Calculated properties

Task: estimate the r²SCAN with semicore states result for an In atom (bonded to 6 O at 2.10 to 2.31 Å) in amorphous In-Zn-O with In:Zn = 1:2 (defect-free, melt-quenched sample 5) (remark: such values missed their lab check, which had only other elements; a learned potential made the glass).
Answer: QCC C_Q for In-115 -180 MHz

Q: What does LAK on r²SCAN geometries give for an In atom (with a share of the trapped electrons; neighbours O at 2.17, 2.19, 2.19 and 2.27 Å; nearest metal In at 2.99 Å; 1.89 Å from the defect) at an O vacancy with one H 2.9 Å away (charge -1; as H on metal; the missing O was bonded to 3 In and 1 Zn; the metals nearest to the vacant site are In at 1.9 Å, In at 2.1 Å, Zn at 2.2 Å, In at 2.2 Å and In at 3.6 Å) in amorphous In-Ga-Zn oxide (In:Ga:Zn = 4:1:1) (remark: such values missed their lab check, which had only other elements; a learned potential made the glass; it may ionize in a larger cell; metals trap two of the electrons, and in HSE06 such forms are almost never as stable as charge +1)?
A: The QCC C_Q for In-115 is 235 MHz and the asymmetry parameter η of the electric field gradient tensor is 0.60.

Q: What does HSE06 on r²SCAN geometries give for an In atom (bonded to 5 O; 3.81 Å from the defect) at interstitial H (charge -1; as H on metal; nearest metals Zn at 1.7 Å, In at 1.8 Å, In at 2.6 Å, In at 3.3 Å and Ga at 3.7 Å) in In-Ga-Zn oxide (amorphous, 3:2:1 metal atomic ratio) (remark: such values missed their lab check, which had only other elements; a learned potential made the glass; usually not the lowest form at this charge)?
A: The QCC C_Q for In-115 is 210 MHz.

Task: estimate the LAK on r²SCAN geometries result for an In atom (bonded to 5 O at 2.02 to 2.24 Å) in In-Ga-Zn oxide (amorphous, 2:1:3 metal atomic ratio) (defect-free, melt-quenched sample 7) (remark: such values missed their lab check, which had only other elements; a learned potential made the glass; the sign means little, as η is near 1).
Answer: QCC C_Q for In-115 -235 MHz

Task: estimate the r²SCAN result for an In atom (with a share of the trapped electrons; neighbours O at 2.08 and 2.13 Å; nearest metal Zn at 2.86 Å; 3.28 Å from the defect) at interstitial H (charge -1; as a hydroxyl; nearest metals Ga at 2.5 Å, Zn at 2.6 Å, Zn at 2.6 Å, Zn at 2.9 Å and Ga at 2.9 Å) in amorphous In-Ga-Zn oxide (In:Ga:Zn = 1:1:4) (remark: such values missed their lab check, which had only other elements; a learned potential made the glass; it may ionize in a larger cell; metals trap two of the electrons, and in HSE06 such forms are almost never as stable as charge +1).
Answer: QCC C_Q for In-115 500 MHz and asymmetry parameter η of the electric field gradient tensor 0.50

Q: What does r²SCAN with semicore states give for an In atom (bonded to 6 O at 2.16 to 2.27 Å) in amorphous In-Zn-O with In:Zn = 5:1 (defect-free, melt-quenched sample 3) (remark: such values missed their lab check, which had only other elements; a learned potential made the glass)?
A: The QCC C_Q for In-115 is 125 MHz.

Q: What does LAK on r²SCAN geometries give for an In atom (bonded to 4 O and 1 H; to 6 O without the defect; 1.91 Å from the defect) at interstitial H (charge -1; as H on metal; nearest metals Ga at 1.8 Å, In at 1.9 Å, Ga at 3.1 Å, Ga at 3.3 Å and Ga at 3.3 Å) in In-Ga-Zn oxide (amorphous, 1:3:2 metal atomic ratio) (remark: such values missed their lab check, which had only other elements; a learned potential made the glass; usually not the lowest form at this charge; includes a lasting rearrangement of the glass)?
A: The QCC C_Q for In-115 is -270 MHz.

Task: estimate the HSE06 on r²SCAN geometries result for an In atom (bonded to 6 O; 3.38 Å from the defect) at an O vacancy (charge +2; the missing O was bonded to 1 In, 1 Ga and 1 Zn; nearest metals Ga at 1.9 Å, Zn at 2.1 Å, In at 3.0 Å, In at 3.1 Å and In at 3.4 Å) in In-Ga-Zn oxide (amorphous, 1:2:1 metal atomic ratio) (remark: such values missed their lab check, which had only other elements; a learned potential made the glass; the structure isn't a minimum in HSE06; includes a lasting rearrangement of the glass).
Answer: QCC C_Q for In-115 271 MHz

Q: What does LAK on r²SCAN geometries give for an In atom (bonded to 5 O; 3.69 Å from the defect) at interstitial H (charge -1; as H on metal; nearest metals Zn at 1.9 Å, Ga at 2.0 Å, In at 2.1 Å, In at 3.1 Å and In at 3.1 Å) in In-Ga-Zn oxide (amorphous, 10:1:1 metal atomic ratio) (remark: such values missed their lab check, which had only other elements; a learned potential made the glass; usually not the lowest form at this charge)?
A: The QCC C_Q for In-115 is 145 MHz.

Task: estimate the r²SCAN result for an In atom (bonded to 6 O; to 5 O without the defect; 3.84 Å from the defect) at an O vacancy holding one H (charge -1; as H on metal; the missing O was bonded to 3 In and 1 Zn; nearest metals In at 1.8 Å, In at 2.2 Å, Zn at 2.2 Å, In at 2.3 Å and Zn at 3.7 Å) in amorphous In-Ga-Zn oxide (In:Ga:Zn = 2:1:2) (remark: such values missed their lab check, which had only other elements; a learned potential made the glass; it may ionize in a larger cell; metals trap two of the electrons, and in HSE06 such forms are almost never as stable as charge +1).
Answer: QCC C_Q for In-115 -272 MHz and asymmetry parameter η of the electric field gradient tensor 0.88

Q: What does r²SCAN give for an In atom (bonded to 6 O; to 5 O without the defect; 2.55 Å from the defect) at interstitial H (charge +1; as a hydroxyl; nearest metals In at 2.3 Å, In at 2.6 Å, In at 2.7 Å, In at 2.9 Å and In at 3.3 Å) in amorphous In-Ga-Zn oxide (In:Ga:Zn = 3:1:1) (remark: such values missed their lab check, which had only other elements; a learned potential made the glass; includes a lasting rearrangement of the glass)?
A: The QCC C_Q for In-115 is 190 MHz and the asymmetry parameter η of the electric field gradient tensor is 0.33.

Task: estimate the HSE06 on r²SCAN geometries result for an In atom (bonded to 6 O; 3.48 Å from the defect) at an O vacancy (charge +2; the missing O was bonded to 2 In and 1 Ga; nearest metals In at 2.0 Å, In at 2.3 Å, Ga at 2.5 Å, In at 3.1 Å and In at 3.4 Å) in In-Ga-Zn oxide (amorphous, 2:1:1 metal atomic ratio) (remark: such values missed their lab check, which had only other elements; a learned potential made the glass; includes a lasting rearrangement of the glass).
Answer: QCC C_Q for In-115 100 MHz

Task: estimate the r²SCAN result for an In atom (bonded to 5 O; 3.58 Å from the defect) at an O vacancy holding two H (charge +2; as one H on metal and a hydroxyl; the missing O was bonded to 3 Ga; nearest metals Ga at 1.9 Å, Ga at 2.0 Å, Ga at 2.4 Å, In at 3.3 Å and Ga at 3.3 Å) in amorphous In-Ga-O with In:Ga = 1:1 (remark: such values missed their lab check, which had only other elements; a learned potential made the glass; the sign means little, as η is near 1).
Answer: QCC C_Q for In-115 -364 MHz and asymmetry parameter η of the electric field gradient tensor 0.96

Q: What does LAK on r²SCAN geometries give for an In atom (bonded to 5 O; to 6 O without the defect; 3.06 Å from the defect) at interstitial H (charge -1; as a hydroxyl; nearest metals In at 2.6 Å, Ga at 2.8 Å, In at 2.9 Å, Ga at 3.0 Å and In at 3.1 Å) in In-Ga-Zn oxide (amorphous, 2:3:1 metal atomic ratio) (remark: such values missed their lab check, which had only other elements; a learned potential made the glass; metals trap two of the electrons, and in HSE06 such forms are almost never as stable as charge +1; includes a lasting rearrangement of the glass)?
A: The QCC C_Q for In-115 is 238 MHz.

Task: estimate the HSE06 on r²SCAN geometries result for an In atom (bonded to 6 O; 3.44 Å from the defect) at an O vacancy holding one H (charge -1; as H on metal; the missing O was bonded to 1 In and 2 Ga; nearest metals In at 1.5 Å, Ga at 2.1 Å, Ga at 2.1 Å, In at 3.2 Å and Ga at 3.4 Å) in amorphous In-Ga-O with In:Ga = 2:1 (remark: such values missed their lab check, which had only other elements; a learned potential made the glass; the structure isn't a minimum in HSE06; it may ionize in a larger cell; metals trap two of the electrons, and in HSE06 such forms are almost never as stable as charge +1).
Answer: QCC C_Q for In-115 220 MHz

Q: What does HSE06 on r²SCAN geometries give for an In atom (bonded to 6 O; 2.61 Å from the defect) at interstitial H (charge +1; as a hydroxyl; nearest metals Ga at 2.4 Å, In at 2.6 Å, In at 2.7 Å, In at 2.9 Å and In at 3.1 Å) in amorphous In-Ga-O with In:Ga = 3:1 (remark: such values missed their lab check, which had only other elements; a learned potential made the glass)?
A: The QCC C_Q for In-115 is 76 MHz.

Task: estimate the LAK on r²SCAN geometries result for an In atom (bonded to 6 O at 2.08 to 2.26 Å) in amorphous In-Ga oxide (In:Ga = 1:5) (defect-free, quenched sample 3) (remark: such values missed their lab check, which had only other elements; a learned potential made the glass; the sign means little, as η is near 1).
Answer: QCC C_Q for In-115 136 MHz

Task: estimate the r²SCAN result for an In atom (bonded to 5 O; to 6 O without the defect; 3.47 Å from the defect) at interstitial H (charge +1; as a hydroxyl; nearest metals Ga at 2.4 Å, In at 2.6 Å, Zn at 2.9 Å, In at 3.1 Å and In at 3.2 Å) in In-Ga-Zn oxide (amorphous, 5:1:6 metal atomic ratio) (remark: such values missed their lab check, which had only other elements; a learned potential made the glass).
Answer: QCC C_Q for In-115 186 MHz and asymmetry parameter η of the electric field gradient tensor 0.47

Task: estimate the LAK on r²SCAN geometries result for an In atom (bonded to 5 O; to 6 O without the defect; 3.34 Å from the defect) at interstitial H (charge -1; as H on metal; nearest metals Ga at 1.8 Å, In at 2.1 Å, In at 2.4 Å, In at 3.3 Å and Ga at 3.5 Å) in amorphous In-Ga-O with In:Ga = 1:2 (remark: such values missed their lab check, which had only other elements; a learned potential made the glass; usually not the lowest form at this charge; includes a lasting rearrangement of the glass).
Answer: QCC C_Q for In-115 387 MHz

Task: estimate the LAK on r²SCAN geometries result for an In atom (bonded to 5 O; to 6 O without the defect; 3.74 Å from the defect) at interstitial H (charge +1; as a hydroxyl; nearest metals In at 2.5 Å, In at 2.6 Å, Ga at 2.9 Å, In at 3.2 Å and In at 3.5 Å) in a-InGaZnO4 at a low density of 5.53 g/cm³ (remark: such values missed their lab check, which had only other elements; a learned potential made the glass).
Answer: QCC C_Q for In-115 -348 MHz

Q: What does LAK on r²SCAN geometries give for an In atom (bonded to 5 O at 2.06 to 2.20 Å) in amorphous-phase In2O3 (defect-free, melt-quenched sample 6) (remark: such values missed their lab check, which had only other elements; a learned potential made the glass)?
A: The QCC C_Q for In-115 is 189 MHz.

Task: estimate the LAK on r²SCAN geometries result for an In atom (bonded to 5 O; to 6 O without the defect; 2.41 Å from the defect) at an O vacancy holding one H (charge +1; as H on metal; the missing O was bonded to 3 In and 1 Zn; nearest metals In at 2.3 Å, In at 2.4 Å, In at 2.4 Å, Zn at 2.7 Å and In at 2.9 Å) in amorphous In-Zn-O with In:Zn = 2:1 (remark: such values missed their lab check, which had only other elements; a learned potential made the glass; the structure isn't a minimum in HSE06; includes a lasting rearrangement of the glass).
Answer: QCC C_Q for In-115 -175 MHz

Task: estimate the r²SCAN result for an In atom (bonded to 6 O; 3.01 Å from the defect) at an O vacancy with one H 3.7 Å away (charge +1; as H on metal; the missing O was bonded to 3 In and 1 Zn; the metals nearest to the vacant site are Zn at 1.6 Å, In at 2.1 Å, In at 2.6 Å, Zn at 3.0 Å and In at 3.0 Å) in In-Ga-Zn oxide (amorphous, 5:1:3 metal atomic ratio) (remark: such values missed their lab check, which had only other elements; a learned potential made the glass).
Answer: QCC C_Q for In-115 189 MHz and asymmetry parameter η of the electric field gradient tensor 0.81

Q: What does r²SCAN give for an In atom (with a share of the trapped electrons; neighbours O at 2.12, 2.20, 2.34 and 2.50 Å; nearest metal Ga at 2.67 Å; 1.83 Å from the defect) at an O vacancy holding one H (charge -1; as H on metal; the missing O was bonded to 1 In, 1 Ga and 1 Zn; nearest metals Ga at 1.5 Å, In at 1.8 Å, Zn at 2.3 Å, In at 3.4 Å and Ga at 3.6 Å) in In-Ga-Zn oxide (amorphous, 1:4:1 metal atomic ratio) (remark: such values missed their lab check, which had only other elements; a learned potential made the glass; metals trap two of the electrons, and in HSE06 such forms are almost never as stable as charge +1)?
A: The QCC C_Q for In-115 is -392 MHz and the asymmetry parameter η of the electric field gradient tensor is 0.81.